First-principles data

compound & space group & system & theory & remark & substitutional energy [eV] \\
\hline
Pt$_2$MoSi$_3$ & Pmc2$_1$, #26 & Zn-on-Si substitution (next to 2 Mo, 4 Pt and 2 Si), 1 in 12 & MACE-MPA-0 (machine-learned potential) & - & 0.82 \\
rhombohedral Ca$_3$SiO$_5$ & - & S-on-O substitution (site 1 of 9), 1 in 15 & PBEsol & - & 3.33 \\
TiSSe & - & Te substituting for S in a sheet, 1 in 12 & PET-OMAD-S (machine-learned potential) & - & 0.99 \\
Pt & Fm-3m & Au substituting for Pt, 1 in 27 & LDA & doubtful: it includes the strain energy of another functional's geometry & 0.41 \\
Al$_2$GaInSb$_4$ & P1, #1 & Sn-on-Al substitution (site 2 of 2), 1 in 8 & PBEsol & doubtful: it includes the strain energy of another functional's geometry & 0.72 \\
AuSb$_2$ & Pa$\bar{3}$, #205 & Pd-on-Au substitution, 1 in 8 & MACE-MPA-0 (machine-learned potential) & - & -0.78 \\
Ge$_5$C & I$\bar{4}$m2, #119 & Al-on-C substitution, 1 in 5 & LDA & doubtful: it includes the strain energy of another functional's geometry & -3.05 \\
ZnAl2O4 & I41/amd & Sb substituting for Zn, 1 in 4 & PW91 & doubtful: it includes the strain energy of another functional's geometry & 5.48 \\